According to r2SCAN, B₄Mn₂Ta (space group Immm) has a volume of 8.8 Å³/atom.